DFT results

A N atom occupying an O lattice site (site 3 of 6) in barium vanadium oxide (BaV3O8) [P21/m] (on 1 of 32 sublattice sites) was studied in PBEsol, where its net spin moment of the cell equals 3 μB and its largest spin moment on one atom equals 0.453 μB.

Within r2SCAN, a Hf atom occupying a Ta lattice site in wolframite-type scandium orthotantalate (with 12.5% hafnium) is found to have a net spin moment of the cell of 1 μB and a largest spin moment on one atom of 0.157 μB.

A neutral vacant C site (site 1 of 4) in SnSi5C6 [Pmm2] (72-atom host supercell) was studied in HSE06 (remark: doubtful), where its net spin moment of the cell equals 0.000 μB.

Within r2SCAN, Re substituting for Si (site 6 of 8) in 24R-SiC [R3m] (12.5% Re) (remark: doubtful: the moment doesn't fit the electron count, so bands are partly filled on this k-mesh) is found to have a net spin moment of the cell of 0.826 μB and a largest spin moment on one atom of 0.369 μB.